First-principles data

ordered Mg0.5Zn0.5Sn0.75Ge0.25O3 in #146 by MACE-MPA-0 (machine-learned potential) => E_f -1.95 eV atom⁻¹